Relaxed structures from a DFT study of Mg on Al's site at the Al core of the 30° Shockley partial in AlSb (F-43m)

They can include metastable forms and reference structures, such as a clean host or a free molecule. Learned potentials proposed many of the starting structures, and made any amorphous part.

The defect in the dipole's cell (Al287MgSb288, charge -1), relaxed in r2SCAN:
576
Lattice="23.3494 -21.4254 1.0394 22.1577 21.4254 -0.9375 0 0 17.4789" pbc="T T T"
Sb 13.614 10.249 -0.394
Al 16.155 11.134 -0.258
Al 31.293 11.141 -0.332
Sb 18.732 6.682 -0.209
Sb 26.31 6.668 -0.182
Al 21.262 7.562 -0.175
Al 28.823 7.558 -0.243
Sb 21.231 10.236 -0.187
Sb 28.788 10.231 -0.244
Al 23.756 11.123 -0.185
Sb 16.184 13.813 -0.226
Al 18.722 14.698 -0.152
Al 26.273 14.691 -0.179
Al 18.803 4.01 -0.139
Al 26.388 3.993 -0.123
Sb 23.757 13.799 -0.144
Sb 18.798 17.374 -0.059
Sb 26.301 17.367 -0.094
Al 24.002 0.429 0.037
Al 16.574 0.456 0.047
Al 21.332 18.282 -0.033
Sb 14.118 -0.487 0.135
Al 14.141 -3.169 0.299
Al 29.252 -3.127 0.267
Sb 31.918 -7.544 0.434
Sb 34.493 -3.918 0.383
Al 11.685 -6.868 0.499
Al 34.46 -6.583 0.511
Sb 11.712 -4.237 0.508
Sb 9.135 -7.629 0.641
Al 6.645 -3.147 0.773
Al 37.012 -3.081 0.896
Sb 6.698 -0.454 0.933
Al 4.249 0.49 1.046
Sb 44.899 -0.462 1.168
Al 42.394 0.441 1.235
Sb 4.609 3.146 1.321
Sb 37.174 -0.412 1.368
Al 7.176 4.019 1.394
Sb 7.238 6.697 1.495
Al 37.582 4.085 1.614
Sb 37.622 6.747 1.653
Al 9.79 7.56 1.703
Sb 12.441 3.076 1.826
Sb 35.078 3.28 1.803
Al 32.585 7.62 1.802
Sb 32.566 10.282 1.829
Al 12.346 11.187 1.764
Sb 14.913 6.681 1.87
Sb 30.09 6.687 1.934
Sb 17.431 10.246 1.94
Sb 10.437 -0.668 1.997
Al 14.97 4.006 1.953
Al 30.158 4.01 1.999
Sb 22.528 6.669 2.017
Al 17.45 7.57 1.962
Al 25.049 7.555 2.005
Sb 25.013 10.229 1.996
Al 19.964 11.13 1.995
Al 27.53 11.116 1.95
Sb 19.979 13.807 2.036
Sb 27.521 13.788 1.987
Sb 32.707 -0.389 2.055
Sb 20.078 3.112 2.068
Sb 27.653 3.105 2.063
Al 22.602 3.996 2.079
Al 22.506 14.698 2.051
Sb 22.564 17.375 2.145
Al 25.084 18.284 2.118
Sb 25.302 -0.46 2.215
Al 20.24 0.444 2.242
Al 27.819 0.428 2.172
Sb 17.731 -0.451 2.291
Al 12.822 0.45 2.253
Sb 20.397 -18.302 2.396
Al 22.914 -17.395 2.359
Sb 22.986 -14.72 2.441
Al 22.989 -6.689 2.448
Sb 22.923 -4.016 2.374
Al 17.877 -3.124 2.403
Al 25.448 -3.133 2.378
Al 17.972 -13.804 2.505
Al 25.512 -13.828 2.452
Sb 25.537 -11.155 2.482
Sb 17.977 -11.133 2.532
Al 28.067 -10.268 2.531
Al 20.493 -10.249 2.483
Sb 20.469 -7.576 2.465
Sb 28.059 -7.601 2.501
Al 15.42 -6.707 2.549
Sb 15.376 -4.032 2.498
Sb 30.501 -4.018 2.47
Al 30.576 -6.663 2.58
Al 10.4 -3.282 2.619
Mg 33.125 -3.076 2.62
Al 35.01 0.736 2.588
Sb 33.168 -11.171 2.691
Al 12.934 -10.289 2.674
Sb 12.92 -7.626 2.71
Sb 35.713 -7.547 2.747
Al 7.873 -6.755 2.841
Sb 7.887 -4.09 2.906
Al 38.261 -6.694 2.987
Al 8.164 0.462 3.002
Sb 38.323 -4.016 3.075
Al 40.881 -3.149 3.171
Sb 3.081 -0.459 3.239
Al 0.586 0.458 3.302
Sb 41.143 -0.477 3.399
Al 38.636 0.387 3.5
Sb 8.501 3.088 3.562
Sb 38.797 3.094 3.749
Al 11.079 3.917 3.943
Sb 11.075 6.62 3.917
Al 36.364 7.609 3.859
Al 33.863 4.179 4.001
Sb 33.826 6.821 3.994
Al 13.612 7.557 4.03
Sb 13.613 10.249 3.975
Al 31.308 11.14 4.035
Al 28.831 7.571 4.125
Sb 28.795 10.244 4.125
Al 16.152 11.139 4.115
Sb 16.176 13.821 4.145
Sb 16.257 3.111 4.178
Sb 31.414 3.126 4.179
Al 18.794 4 4.234
Al 26.39 3.994 4.242
Sb 18.726 6.674 4.161
Sb 26.319 6.671 4.186
Al 21.257 7.559 4.195
Sb 21.232 10.235 4.18
Al 23.757 11.125 4.185
Sb 23.768 13.803 4.223
Al 18.714 14.7 4.224
Al 26.288 14.699 4.189
Al 31.525 0.427 4.274
Sb 23.877 3.105 4.272
Sb 18.775 17.377 4.322
Sb 26.344 17.379 4.271
Al 21.308 18.281 4.342
Sb 21.537 -0.456 4.415
Sb 29.024 -0.467 4.4
Al 16.409 0.448 4.444
Al 24.044 0.433 4.392
Sb 24.164 -18.289 4.538
Al 19.137 -17.406 4.597
Al 26.699 -17.382 4.553
Sb 26.78 -14.707 4.641
Al 21.726 -13.826 4.634
Sb 24.253 -7.583 4.643
Sb 19.147 -4.021 4.584
Sb 26.703 -4.023 4.6
Al 21.658 -3.127 4.55
Al 29.233 -3.141 4.606
Sb 13.879 -0.469 4.562
Sb 19.209 -14.724 4.673
Al 29.32 -13.817 4.71
Sb 21.746 -11.148 4.666
Sb 29.362 -11.137 4.728
Al 16.718 -10.257 4.729
Al 24.27 -10.257 4.664
Sb 16.696 -7.586 4.719
Al 19.208 -6.693 4.652
Al 26.783 -6.696 4.668
Al 14.098 -3.139 4.673
Sb 14.212 -11.16 4.826
Al 31.902 -10.232 4.849
Sb 31.925 -7.542 4.783
Al 11.625 -6.696 4.877
Al 34.483 -6.626 4.935
Sb 11.591 -3.998 4.891
Sb 34.585 -3.962 4.883
Sb 9.129 -7.616 5.01
Al 6.71 -3.153 5.137
Sb 6.976 -0.47 5.242
Al 35.105 0.701 5.206
Al 37.103 -3.135 5.313
Al 4.446 0.458 5.376
Sb 44.819 -0.461 5.563
Al 42.316 0.445 5.638
Sb 37.422 -0.487 5.717
Sb 4.639 3.13 5.68
Al 7.195 4.008 5.744
Sb 7.248 6.689 5.853
Al 37.598 4.073 5.952
Sb 37.624 6.737 6.023
Sb 35.111 3.22 6.124
Al 9.795 7.555 6.065
Al 12.354 11.155 6.15
Sb 12.399 3.05 6.218
Sb 14.9 6.662 6.244
Al 32.577 7.63 6.205
Sb 32.563 10.289 6.214
Al 14.947 3.98 6.331
Al 30.144 4.018 6.34
Sb 30.082 6.694 6.308
Al 17.44 7.557 6.331
Sb 17.429 10.235 6.306
Al 27.529 11.112 6.322
Sb 32.948 -0.413 6.434
Sb 20.083 3.112 6.434
Sb 27.643 3.105 6.435
Al 22.606 3.996 6.446
Sb 22.53 6.669 6.384
Al 25.051 7.553 6.37
Sb 25.012 10.227 6.364
Al 19.963 11.123 6.363
Sb 19.985 13.8 6.4
Sb 27.516 13.783 6.362
Al 22.511 14.698 6.415
Sb 22.572 17.375 6.501
Al 25.093 18.289 6.471
Sb 17.761 -0.458 6.592
Sb 25.271 -0.463 6.609
Al 20.262 0.443 6.574
Al 27.777 0.428 6.566
Al 22.903 -17.39 6.733
Sb 20.382 -18.299 6.77
Sb 22.985 -14.713 6.813
Al 25.511 -13.812 6.823
Sb 20.465 -7.578 6.843
Al 22.985 -6.692 6.823
Sb 15.377 -4.039 6.839
Sb 22.911 -4.019 6.756
Sb 30.6 -3.983 6.827
Al 17.878 -3.13 6.757
Al 25.43 -3.134 6.761
Al 12.665 0.431 6.804
Al 17.973 -13.808 6.872
Sb 17.975 -11.136 6.907
Sb 25.548 -11.136 6.851
Al 20.491 -10.251 6.857
Al 28.083 -10.245 6.901
Sb 28.086 -7.567 6.867
Al 15.425 -6.713 6.904
Al 30.626 -6.664 6.943
Al 33.155 -3.064 6.899
Al 12.933 -10.294 7.01
Sb 12.923 -7.632 7.004
Sb 33.169 -11.177 7.058
Sb 35.731 -7.587 7.146
Al 7.868 -6.766 7.22
Al 10.374 -3.278 7.194
Sb 7.865 -4.104 7.312
Al 38.27 -6.707 7.378
Sb 38.349 -4.029 7.51
Sb 3.126 -0.451 7.53
Al 40.89 -3.139 7.572
Al 0.625 0.46 7.617
Al 8.003 0.49 7.557
Sb 10.37 -0.661 7.81
Sb 41.057 -0.458 7.825
Al 38.544 0.468 7.956
Sb 8.463 3.117 7.954
Sb 38.782 3.144 8.133
Al 36.359 7.61 8.225
Al 11.056 3.93 8.326
Al 33.867 4.048 8.338
Sb 11.066 6.627 8.291
Sb 33.85 6.723 8.349
Al 13.61 7.547 8.407
Sb 13.621 10.235 8.355
Al 31.292 11.14 8.408
Sb 16.277 3.11 8.543
Sb 31.39 3.126 8.523
Sb 18.732 6.681 8.529
Al 28.821 7.559 8.501
Sb 28.787 10.231 8.498
Al 16.161 11.124 8.486
Sb 16.195 13.803 8.52
Al 31.616 0.457 8.587
Sb 23.869 3.104 8.646
Al 18.802 4.009 8.599
Al 26.385 3.992 8.615
Sb 26.308 6.667 8.558
Al 21.262 7.562 8.562
Sb 21.232 10.236 8.55
Al 23.756 11.123 8.553
Sb 23.758 13.799 8.594
Al 18.731 14.695 8.592
Al 26.274 14.692 8.559
Sb 26.303 17.368 8.642
Sb 29.101 -0.453 8.735
Sb 18.812 17.371 8.692
Al 21.342 18.282 8.711
Sb 21.488 -0.455 8.797
Al 24.002 0.431 8.775
Al 16.573 0.454 8.785
Sb 24.174 -18.289 8.898
Al 26.71 -17.384 8.908
Al 21.639 -3.126 8.926
Sb 14.117 -0.489 8.874
Al 19.14 -17.398 8.976
Sb 19.21 -14.718 9.046
Sb 26.785 -14.708 9
Al 21.728 -13.822 9.007
Sb 21.754 -11.144 9.036
Al 24.278 -10.251 9.034
Sb 24.267 -7.576 9.011
Al 19.192 -6.691 9.025
Al 26.798 -6.688 9.036
Sb 19.126 -4.017 8.958
Sb 26.745 -4.013 8.953
Al 14.139 -3.17 9.037
Al 29.283 -3.122 8.979
Al 29.327 -13.828 9.072
Sb 29.363 -11.144 9.096
Al 16.704 -10.258 9.1
Sb 16.677 -7.585 9.092
Sb 14.188 -11.143 9.196
Al 31.904 -10.248 9.219
Sb 31.916 -7.555 9.162
Al 11.683 -6.869 9.239
Sb 11.71 -4.239 9.246
Sb 34.47 -3.912 9.181
Al 34.454 -6.614 9.275
Sb 9.134 -7.63 9.381
Al 6.646 -3.147 9.511
Al 37.032 -3.074 9.666
Sb 6.698 -0.454 9.672
Al 4.249 0.49 9.784
Sb 44.902 -0.461 9.908
Al 42.398 0.445 9.974
Sb 37.197 -0.409 10.109
Sb 4.609 3.147 10.059
Al 7.177 4.018 10.133
Sb 7.239 6.697 10.235
Al 37.575 4.072 10.354
Sb 37.617 6.736 10.393
Al 9.791 7.554 10.443
Sb 35.068 3.252 10.543
Al 32.584 7.614 10.539
Al 12.35 11.171 10.508
Sb 12.44 3.073 10.566
Sb 14.917 6.671 10.612
Sb 32.565 10.277 10.568
Sb 10.436 -0.669 10.735
Al 14.971 3.998 10.693
Al 30.16 3.996 10.732
Sb 30.091 6.676 10.671
Al 17.452 7.563 10.703
Al 25.046 7.556 10.743
Sb 17.437 10.238 10.682
Sb 25.012 10.23 10.735
Al 19.969 11.126 10.735
Al 27.527 11.12 10.689
Sb 27.52 13.791 10.726
Sb 32.74 -0.457 10.844
Sb 20.075 3.112 10.807
Sb 27.652 3.103 10.802
Al 22.598 3.997 10.818
Sb 22.525 6.67 10.756
Sb 19.988 13.802 10.777
Al 22.513 14.698 10.791
Al 27.818 0.428 10.912
Sb 22.576 17.374 10.885
Al 25.093 18.285 10.857
Sb 17.728 -0.452 11.03
Sb 25.303 -0.46 10.954
Al 12.821 0.448 10.992
Al 20.236 0.444 10.981
Sb 20.399 -18.299 11.135
Al 22.917 -17.39 11.098
Sb 22.93 -4.015 11.113
Al 17.871 -3.125 11.142
Al 25.456 -3.131 11.118
Sb 22.991 -14.714 11.18
Al 17.968 -13.809 11.244
Al 25.518 -13.82 11.191
Sb 25.548 -11.143 11.222
Al 20.492 -10.25 11.223
Sb 20.47 -7.576 11.204
Sb 28.076 -7.577 11.24
Al 22.992 -6.688 11.187
Sb 15.371 -4.034 11.238
Sb 30.567 -4.006 11.219
Sb 17.975 -11.138 11.272
Al 28.082 -10.253 11.27
Al 15.417 -6.71 11.288
Al 30.613 -6.682 11.324
Al 33.1 -3.079 11.286
Sb 33.168 -11.176 11.433
Al 12.933 -10.293 11.413
Sb 12.918 -7.629 11.449
Al 10.399 -3.283 11.358
Al 35.053 0.712 11.358
Sb 35.722 -7.559 11.493
Al 7.873 -6.754 11.58
Sb 7.886 -4.089 11.645
Al 38.271 -6.703 11.73
Al 8.163 0.462 11.741
Sb 38.332 -4.024 11.827
Al 40.893 -3.147 11.917
Sb 3.084 -0.457 11.978
Al 0.589 0.46 12.042
Sb 41.151 -0.476 12.142
Al 38.649 0.393 12.248
Sb 8.501 3.087 12.302
Sb 38.8 3.097 12.49
Al 36.363 7.605 12.598
Al 11.079 3.915 12.683
Al 33.865 4.172 12.739
Sb 11.076 6.618 12.658
Sb 33.825 6.814 12.731
Sb 13.619 10.238 12.713
Al 13.614 7.548 12.769
Al 31.307 11.14 12.772
Sb 16.257 3.109 12.92
Sb 31.421 3.104 12.906
Sb 18.727 6.672 12.903
Sb 26.317 6.671 12.923
Al 21.257 7.558 12.936
Al 28.828 7.574 12.856
Sb 21.234 10.233 12.922
Sb 28.793 10.246 12.86
Al 16.156 11.134 12.853
Al 23.758 11.125 12.925
Sb 16.181 13.816 12.888
Al 26.289 14.7 12.93
Sb 23.873 3.106 13.01
Al 18.793 3.998 12.975
Al 26.386 3.995 12.98
Sb 23.77 13.803 12.964
Al 18.72 14.697 12.962
Sb 26.347 17.38 13.012
Sb 29.018 -0.463 13.145
Al 24.039 0.435 13.129
Al 31.523 0.402 13.06
Sb 18.79 17.373 13.059
Al 21.32 18.281 13.078
Sb 21.533 -0.456 13.152
Al 16.408 0.446 13.184
Sb 24.165 -18.287 13.277
Al 19.141 -17.403 13.337
Al 26.7 -17.381 13.292
Sb 19.144 -4.021 13.321
Sb 26.733 -4.02 13.328
Al 21.655 -3.128 13.285
Sb 13.877 -0.47 13.302
Sb 19.211 -14.722 13.412
Sb 26.781 -14.705 13.38
Al 21.728 -13.823 13.373
Al 29.32 -13.816 13.449
Sb 21.75 -11.145 13.405
Al 24.275 -10.253 13.403
Sb 24.26 -7.578 13.382
Al 19.207 -6.694 13.39
Al 26.792 -6.693 13.413
Al 14.096 -3.14 13.412
Al 29.266 -3.126 13.378
Sb 29.361 -11.135 13.47
Al 16.717 -10.258 13.468
Sb 16.695 -7.588 13.457
Sb 31.92 -7.55 13.537
Sb 34.483 -3.904 13.524
Sb 14.211 -11.163 13.565
Al 31.904 -10.242 13.593
Al 11.624 -6.696 13.616
Al 34.459 -6.609 13.642
Sb 11.589 -3.998 13.631
Sb 9.128 -7.616 13.749
Al 6.712 -3.152 13.878
Al 37.067 -3.107 14.016
Sb 6.977 -0.47 13.982
Al 35.102 0.71 13.975
Al 4.447 0.459 14.117
Sb 44.822 -0.461 14.302
Al 42.321 0.446 14.382
Sb 4.639 3.131 14.419
Sb 37.424 -0.475 14.46
Al 7.195 4.009 14.483
Sb 7.249 6.69 14.592
Al 37.601 4.076 14.695
Sb 37.625 6.74 14.763
Al 9.796 7.556 14.805
Sb 35.111 3.233 14.869
Al 32.577 7.632 14.94
Sb 32.563 10.291 14.95
Al 12.352 11.169 14.868
Sb 12.4 3.049 14.959
Sb 14.901 6.662 14.986
Sb 30.08 6.7 15.034
Sb 17.429 10.236 15.048
Al 14.947 3.98 15.072
Al 30.138 4.026 15.059
Sb 22.53 6.669 15.125
Al 17.441 7.557 15.072
Al 25.051 7.553 15.11
Sb 25.013 10.227 15.105
Al 19.964 11.123 15.103
Al 27.529 11.112 15.06
Sb 19.985 13.8 15.141
Sb 27.516 13.782 15.103
Sb 32.948 -0.393 15.208
Sb 20.084 3.112 15.175
Sb 27.64 3.106 15.17
Al 22.606 3.996 15.188
Al 22.511 14.697 15.156
Sb 22.574 17.374 15.243
Al 25.094 18.289 15.212
Sb 17.76 -0.458 15.332
Sb 25.265 -0.464 15.343
Al 20.261 0.443 15.314
Al 27.769 0.43 15.318
Sb 20.384 -18.298 15.509
Al 22.905 -17.389 15.472
Sb 22.912 -4.019 15.485
Al 17.878 -3.129 15.496
Al 25.432 -3.134 15.487
Al 12.665 0.431 15.545
Sb 22.986 -14.712 15.552
Al 17.974 -13.806 15.612
Al 25.512 -13.811 15.563
Sb 17.976 -11.135 15.646
Sb 25.548 -11.135 15.592
Al 20.492 -10.25 15.595
Al 28.083 -10.243 15.645
Sb 20.465 -7.577 15.58
Sb 28.086 -7.565 15.612
Al 15.425 -6.712 15.643
Al 22.986 -6.692 15.561
Sb 15.377 -4.039 15.578
Sb 30.598 -3.976 15.595
Al 12.934 -10.292 15.747
Sb 12.923 -7.63 15.743
Al 30.625 -6.658 15.7
Al 33.152 -3.049 15.652
Sb 33.169 -11.175 15.801
Sb 35.72 -7.571 15.857
Al 10.374 -3.277 15.934
Al 7.868 -6.765 15.959
Al 38.261 -6.695 16.106
Sb 7.865 -4.104 16.053
Sb 38.333 -4.016 16.213
Al 40.882 -3.138 16.289
Sb 3.127 -0.451 16.27
Al 8.003 0.491 16.298
Al 0.626 0.459 16.358
Sb 10.37 -0.66 16.55
Sb 41.055 -0.459 16.562
Al 38.541 0.463 16.715
Sb 8.463 3.118 16.694
Sb 38.784 3.142 16.874
Sb 11.066 6.63 17.031
Al 36.361 7.618 16.965
Al 11.056 3.933 17.065
Al 33.864 4.065 17.083
Sb 33.851 6.737 17.087
Al 13.607 7.559 17.142
Sb 31.374 3.177 17.247
Al 31.594 0.524 17.34
Sb 16.278 3.112 17.285
Sb 23.872 3.103 17.385
Sb 21.488 -0.455 17.535
Sb 29.096 -0.451 17.472
Sb 24.174 -18.289 17.637
Al 26.71 -17.385 17.648
Al 19.14 -17.398 17.715
Sb 26.784 -14.709 17.74
Al 21.727 -13.823 17.746
Sb 24.262 -7.579 17.75
Sb 19.129 -4.016 17.695
Sb 26.72 -4.013 17.681
Al 21.643 -3.126 17.66
Sb 19.21 -14.718 17.785
Al 29.327 -13.827 17.811
Sb 21.751 -11.146 17.775
Sb 29.362 -11.144 17.837
Al 16.707 -10.255 17.839
Al 24.274 -10.254 17.774
Sb 16.679 -7.582 17.831
Al 19.194 -6.69 17.763
Al 26.791 -6.687 17.781
Sb 14.19 -11.136 17.934
Al 31.901 -10.235 17.959
